First-principles data

- SnSi5 (space group P3m1), +3.6% shear strain between [0001] and [11-20]: GGA-PBEsol minimum optical phonon frequency ω$_{min}$ at the Γ point (imaginary modes negative) 63.64 cm^-1
- Ta2NiS5 (space group Cmcm), +1% biaxial strain in the (010) plane: PET-OMAD-S+D3(BJ) (machine-learned potential) minimum optical phonon frequency ω$_{min}$ at the Γ point (imaginary modes negative) 43.40 cm^-1
- BaPbF$_{4}$ (barium lead fluoride) (space group P4/nmm): PET-MAD-S 1.6+D3(BJ) (machine-learned potential) minimum optical phonon frequency ω$_{min}$ at the Γ point (imaginary modes negative) 30.14 cm^-1
- BiSbTe$_{3}$, freestanding sheet, +3% biaxial strain in its plane: PBE+D3 minimum optical phonon frequency ω$_{min}$ at the Γ point (imaginary modes negative) 42.68 cm^-1
- Mg$_{2}$HgZnSe$_{4}$ (magnesium mercury zinc selenide) (space group P4mm): vdW-DF-cx (remark: doubtful: it relaxed to a cell whose proportions differ from the given one's by over 8%) minimum optical phonon frequency ω$_{min}$ at the Γ point (imaginary modes negative) -79.80 cm^-1
- AlB2-type yttrium diboride: PET-OMat-S (machine-learned potential) minimum optical phonon frequency ω$_{min}$ at the Γ point (imaginary modes negative) 338.4 cm^-1
- LiCu$_{3}$O$_{2}$ (lithium copper oxide) (space group R$\bar{3}$m): GGA-PBEsol minimum optical phonon frequency ω$_{min}$ at the Γ point (imaginary modes negative) 67.57 cm^-1
- InGaSb$_{2}$ (indium gallium antimonide) (space group P3m1): r2SCAN+D3(BJ) minimum optical phonon frequency ω$_{min}$ at the Γ point (imaginary modes negative) 29.21 cm^-1
- Ta-Cu compound TaCu (space group P$\bar{6}$m2): MACE-MPA-0 (machine-learned potential) minimum optical phonon frequency ω$_{min}$ at the Γ point (imaginary modes negative) 69.43 cm^-1
- RbInSe (rubidium indium selenide) (space group Cmcm): MACE-MPA-0 (machine-learned potential) minimum optical phonon frequency ω$_{min}$ at the Γ point (imaginary modes negative) -57.65 cm^-1
- Bi2S3 (space group R-3m), +1.5% biaxial strain in the (0001) plane, other dimensions held: rev-vdW-DF2 minimum optical phonon frequency ω$_{min}$ at the Γ point (imaginary modes negative) 40.30 cm^-1
- In$_{4}$Al$_{4}$As$_{7}$Sb (space group Pm): MACE-MPA-0 (machine-learned potential) minimum optical phonon frequency ω$_{min}$ at the Γ point (imaginary modes negative) 40.60 cm^-1
- Na$_{6}$AsBi (space group P$\bar{6}$m2): PET-MAD-S 1.6 (machine-learned potential) minimum optical phonon frequency ω$_{min}$ at the Γ point (imaginary modes negative) 41.68 cm^-1
- LiBaLuTeO$_{6}$ (space group F$\bar{4}$3m): GGA-PBE minimum optical phonon frequency ω$_{min}$ at the Γ point (imaginary modes negative) -273.6 cm^-1
- TlLuTe$_{2}$ (thallium lutetium telluride) (space group R$\bar{3}$m): GGA-PBE minimum optical phonon frequency ω$_{min}$ at the Γ point (imaginary modes negative) 37.91 cm^-1
- Cu$_{4}$OS (space group P$\bar{4}$3m): MACE-MPA-0 (machine-learned potential) minimum optical phonon frequency ω$_{min}$ at the Γ point (imaginary modes negative) -36.84 cm^-1